Sr6HfO8 in Fm-3m, no. 225 by r²SCAN+rVV10 => shear modulus of elasticity 61 GPa, Young's modulus 150 GPa
calcium hydrosulfide in P-3m1, no. 164 by r2SCAN => shear modulus of elasticity 9 GPa, Young's modulus 24 GPa
LiGdCl4 in I4_1/a, no. 88 by r²SCAN+rVV10 => shear modulus of elasticity 12 GPa, Young's modulus 32 GPa
Zr3ON in R-3 by r2SCAN => shear modulus of elasticity 111 GPa, Young's modulus 281 GPa
strontium orthosilicate in P-3m1, no. 164 by r2SCAN => shear modulus of elasticity 34 GPa, Young's modulus 89 GPa
BaMg2P2 in P-3m1 by r²SCAN+rVV10 => shear modulus of elasticity 42 GPa, Young's modulus 100 GPa
lithium strontium orthosilicate in I-42m, no. 121 by r2SCAN => shear modulus of elasticity 56.3 GPa, Young's modulus 142 GPa
CuGa3P2Se2 in P-4m2, no. 115 by r²SCAN+rVV10 => shear modulus of elasticity 42 GPa, Young's modulus 108 GPa
MgMnGe in P-62m, no. 189 by r2SCAN => shear modulus of elasticity 39 GPa, Young's modulus 97 GPa
Co3ZnB2 in C2/m, no. 12 by r2SCAN => shear modulus of elasticity 107 GPa, Young's modulus 275 GPa
Fe14AlGe in Pm-3m, no. 221 by r2SCAN => shear modulus of elasticity 81 GPa, Young's modulus 210 GPa
zircon erbium orthovanadate by r2SCAN => shear modulus of elasticity 57 GPa, Young's modulus 153 GPa
NbCuSi in P4/nmm, no. 129 by r2SCAN => shear modulus of elasticity 108 GPa, Young's modulus 275 GPa
vacancy-ordered double perovskite Cs2WCl6 in Fm-3m by r2SCAN => shear modulus of elasticity 5 GPa, Young's modulus 13 GPa
galena (PbS) in Fm-3m by r²SCAN+rVV10 => shear modulus of elasticity 33 GPa, Young's modulus 84 GPa [experiment: shear modulus = 32.6 GPa (galena, isotropic mean value for mineral), Young's modulus = 84 GPa (cubic, polycrystal, 293 K)]
V3Mo2Ru in Cmmm, no. 65 by r2SCAN => shear modulus of elasticity 103 GPa, Young's modulus 272 GPa